Compound; Space group; Functional; Result
Sc4Ru3Rh; I4/mmm; r2SCAN; "unscreened plasma energy of free electrons 6.61 eV; least unscreened plasma energy over polarisations 6.35 eV; lowest plasmon 11.07 eV; sunlight absorbed by an opaque piece 41 %; daylight through a 10 nm film 36 %; width of hyperbolic range 0.00 eV"
LaInSnGe; Pmmm; r2SCAN; "unscreened plasma energy of free electrons 6.83 eV; least unscreened plasma energy over polarisations 6.44 eV; lowest plasmon 13.47 eV; plasmonic quality −ε1/ε2 at 633 nm 0.79; sunlight absorbed by an opaque piece 26 %; daylight through a 10 nm film 23 %"
ErNi4Au; F-43m; r2SCAN; "unscreened plasma energy of free electrons 3.28 eV; plasmonic quality −ε1/ε2 at 633 nm 0.42; sunlight absorbed by an opaque piece 36 %; daylight through a 10 nm film 22 %; mean interband ε2 from 800 to 2500 nm 48"
NbRh2Ir; P4/mmm; r2SCAN; "unscreened plasma energy of free electrons 5.71 eV; least unscreened plasma energy over polarisations 5.64 eV; lowest plasmon 9.71 eV; sunlight absorbed by an opaque piece 36 %; daylight through a 10 nm film 8 %; width of hyperbolic range 0.00 eV"
TaVGe4; C2/m; r2SCAN; "unscreened plasma energy of free electrons 5.04 eV; least unscreened plasma energy over polarisations 4.04 eV; lowest plasmon 19.43 eV; sunlight absorbed by an opaque piece 43 %; daylight through a 10 nm film 16 %; width of hyperbolic range 0.00 eV"
YPd4CuIn2; R-3m; r2SCAN; "unscreened plasma energy of free electrons 5.73 eV; least unscreened plasma energy over polarisations 4.20 eV; lowest plasmon 11.51 eV; plasmonic quality −ε1/ε2 at 633 nm 0.56; sunlight absorbed by an opaque piece 36 %; daylight through a 10 nm film 39 %"
Fe3Rh4Si; I4/mmm; r2SCAN; "unscreened plasma energy of free electrons 4.33 eV; least unscreened plasma energy over polarisations 4.23 eV; lowest plasmon 17.38 eV; sunlight absorbed by an opaque piece 43 %; daylight through a 10 nm film 18 %; width of hyperbolic range 0.00 eV"
BaPdAg2In4; R-3m; r2SCAN; "unscreened plasma energy of free electrons 4.99 eV; least unscreened plasma energy over polarisations 1.98 eV; lowest plasmon 10.35 eV; plasmonic quality −ε1/ε2 at 633 nm 0.18; sunlight absorbed by an opaque piece 36 %; daylight through a 10 nm film 26 %"
Pd2ZnAl3; P4/mmm; r2SCAN; "unscreened plasma energy of free electrons 5.71 eV; least unscreened plasma energy over polarisations 4.02 eV; lowest plasmon 17.55 eV; plasmonic quality −ε1/ε2 at 633 nm 0.32; sunlight absorbed by an opaque piece 31 %; daylight through a 10 nm film 18 %"
Y6Bi3SbSe2; C2/m; r2SCAN+rVV10; "unscreened plasma energy of free electrons 3.73 eV; least unscreened plasma energy over polarisations 3.67 eV; lowest plasmon 1.00 eV; width of clear window above plasmon 0.00 eV; sunlight absorbed by an opaque piece 62 %; daylight through a 10 nm film 41 %"
CaScMg6; P-6m2; r2SCAN; "unscreened plasma energy of free electrons 4.15 eV; least unscreened plasma energy over polarisations 3.89 eV; lowest plasmon 10.89 eV; plasmonic quality −ε1/ε2 at 633 nm 0.80; sunlight absorbed by an opaque piece 28 %; daylight through a 10 nm film 29 %"
Sr2PdAg3Sn4; P-4m2; r2SCAN; "unscreened plasma energy of free electrons 5.12 eV; least unscreened plasma energy over polarisations 3.39 eV; lowest plasmon 11.33 eV; plasmonic quality −ε1/ε2 at 633 nm 1.1; sunlight absorbed by an opaque piece 35 %; daylight through a 10 nm film 52 %"